{"formula": "diamond cubic Si", "sg": "Fd-3m", "case": "Cu on Si's site, net spin 0 μB at charge -1 and 1 μB at charge -2", "xc": "r2SCAN + one-dimensional multiphonon theory with HSE06 coupling", "remark": "the spin is unsure; such values missed their lab check badly, and real capture can be far faster", "direct multiphonon capture cross-section at 300 K (electron capture at charge -1) [cm²]": 7.8e-18}
{"formula": "β-Si3N4", "case": "Au interstitial defect (Au_i), net spin 1 μB at charge 0 and 0 μB at charge -1", "xc": "r2SCAN + one-dimensional multiphonon theory with HSE06 coupling", "remark": "such values missed their lab check badly, and real capture can be far faster", "direct multiphonon capture cross-section at 300 K (electron capture at charge 0) [cm²]": 9e-21}
{"formula": "monoclinic HfO2", "sg": "P21/c", "case": "C on O's site, on the O site with 3 Hf neighbours at a mean 2.08 Å, net spin 1 μB at charge +1 and 0 μB at charge 0, in a metastable form at charge 0", "xc": "HISS + one-dimensional multiphonon theory with HSE06 coupling", "remark": "it has rearranged away from the named sites; one charge is never the lowest (negative U); the carrier changes its orbital on the way; other routes probably dominate; depends on where the coupling is taken; such values missed their lab check badly, and real capture can be far faster", "direct multiphonon capture cross-section at 300 K (electron capture at charge +1) [cm²]": 1.1e-18}
{"formula": "hexagonal La2O3", "sg": "P-3m1", "case": "interstitial H, net spin 1 μB at charge 0 and 0 μB at charge -1, in a metastable form at charge 0", "xc": "HSE06 + one-dimensional multiphonon theory", "remark": "one charge is never the lowest (negative U); the host also self-traps holes; from an extrapolated curve; other routes probably dominate; near or past the s-wave limit, so it only shows fast capture; such values missed their lab check badly, and real capture can be far faster", "direct multiphonon capture cross-section at 300 K (hole capture at charge -1) [cm²]": 4.8e-15, "direct multiphonon capture cross-section at 150 K (hole capture at charge -1) [cm²]": 4.6e-15, "direct multiphonon capture cross-section at 450 K (hole capture at charge -1) [cm²]": 5.2e-15, "direct multiphonon capture coefficient at 300 K (hole capture at charge -1) [cm³/s]": 3.7e-08, "activation energy of the capture cross-section near 300 K (hole capture at charge -1) [eV]": 0.01}
{"formula": "ZnGaInO4", "sg": "P2/m", "case": "N-vacancy pair (NO–VO), with its cations ordered, on the O site with 2 Ga + 2 Zn neighbours at a mean 1.99 Å and the O site with 2 Ga + 2 Zn neighbours at a mean 1.99 Å, net spin 1 μB at charge +2 and 0 μB at charge +1, in a metastable form at charge +2", "xc": "HISS + one-dimensional multiphonon theory with HSE06 coupling", "remark": "the pair isn't bound at some charges; other routes probably dominate; depends on where the coupling is taken; such values missed their lab check badly, and real capture can be far faster", "direct multiphonon capture cross-section at 300 K (electron capture at charge +2) [cm²]": 2.9e-22}
{"formula": "wurtzite GaN", "case": "Rh interstitial defect (Rh_i), net spin 0 μB at charge +3 and 1 μB at charge +2", "xc": "DD-r2SCAN + one-dimensional multiphonon theory with HSE06 coupling", "remark": "the repulsion is overstated; such values missed their lab check badly, and real capture can be far faster", "direct multiphonon capture cross-section at 300 K (hole capture at charge +2) [cm²]": 1.2e-20}
{"formula": "diamond-cubic Ge", "sg": "Fd-3m", "case": "Bi on Ge's site next to a vacancy of Ge, net spin 2 μB at charge -1 and 1 μB at charge -2", "xc": "HSE06 + one-dimensional multiphonon theory", "remark": "the spin is unsure; depends on the cell's size; from an extrapolated curve; other routes probably dominate; such values missed their lab check badly, and real capture can be far faster", "direct multiphonon capture cross-section at 300 K (hole capture at charge -2) [cm²]": 6.3e-22, "direct multiphonon capture cross-section at 450 K (hole capture at charge -2) [cm²]": 4.7e-20, "direct multiphonon capture coefficient at 300 K (hole capture at charge -2) [cm³/s]": 1.2e-14, "activation energy of the capture cross-section near 300 K (hole capture at charge -2) [eV]": 0.28}
{"formula": "4H-SiC", "case": "Ti-vacancy pair (TiSi–VC), on the hexagonal site of C and the quasi-cubic site of Si, net spin 0 μB at charge 0 and 1 μB at charge -1", "xc": "HSE06 + one-dimensional multiphonon theory", "remark": "the spin is unsure; a lower electronic state was found; from an extrapolated curve; such values missed their lab check badly, and real capture can be far faster", "direct multiphonon capture cross-section at 300 K (electron capture at charge 0) [cm²]": 2.2e-19, "direct multiphonon capture cross-section at 150 K (electron capture at charge 0) [cm²]": 1.5e-19, "direct multiphonon capture cross-section at 450 K (electron capture at charge 0) [cm²]": 4.1e-19, "direct multiphonon capture coefficient at 300 K (electron capture at charge 0) [cm³/s]": 4.3e-12, "activation energy of the capture cross-section near 300 K (electron capture at charge 0) [eV]": 0.03}
{"formula": "beta-Ga2O3", "sg": "C2/m", "case": "C on O's site, on the O site with 3 Ga neighbours at a mean 1.91 Å, net spin 1 μB at charge +3 and 0 μB at charge +2, in a metastable form at charge +3", "xc": "r2SCAN + one-dimensional multiphonon theory with HSE06 coupling", "remark": "it has rearranged away from the named sites; one charge is never the lowest (negative U); the host also self-traps holes; the repulsion is overstated; such values missed their lab check badly, and real capture can be far faster", "direct multiphonon capture cross-section at 300 K (hole capture at charge +2) [cm²]": 1.2e-24}
{"formula": "α-Al2O3", "sg": "R-3c", "case": "C interstitial defect (C_i), net spin 1 μB at charge -1 and 0 μB at charge -2", "xc": "HISS + one-dimensional multiphonon theory with HSE06 coupling", "remark": "depends on where the coupling is taken; such values missed their lab check badly, and real capture can be far faster", "direct multiphonon capture cross-section at 300 K (electron capture at charge -1) [cm²]": 2.8e-19}
{"formula": "wurtzite ZnO", "sg": "P63mc", "case": "Pd-for-Zn substitution (PdZn), net spin 2 μB at charge +2 and 3 μB at charge +1", "xc": "r2SCAN + one-dimensional multiphonon theory with HSE06 coupling", "remark": "a lower electronic state was found; one vibration describes it poorly; one charge would lose its carrier to a band; other routes probably dominate; such values missed their lab check badly, and real capture can be far faster", "direct multiphonon capture cross-section at 300 K (electron capture at charge +2) [cm²]": 7.9e-16}
{"formula": "α-quartz SiO2", "sg": "P3221", "case": "O vacancy (VO), net spin 1 μB at charge +1 and 0 μB at charge 0, in a metastable form at charge 0", "xc": "r2SCAN + one-dimensional multiphonon theory with HSE06 coupling", "remark": "one charge is never the lowest (negative U); from an extrapolated curve; other routes probably dominate; such values missed their lab check badly, and real capture can be far faster", "direct multiphonon capture cross-section at 300 K (electron capture at charge +1) [cm²]": 2.2e-14}
{"formula": "zinc blende GaAs", "sg": "F-43m", "case": "Pt-for-Ga substitution (PtGa), net spin 2 μB at charge +1 and 3 μB at charge 0", "xc": "HISS + one-dimensional multiphonon theory with HSE06 coupling", "remark": "the spin is unsure; from an extrapolated curve; such values missed their lab check badly, and real capture can be far faster", "direct multiphonon capture cross-section at 300 K (hole capture at charge 0) [cm²]": 2.2e-14}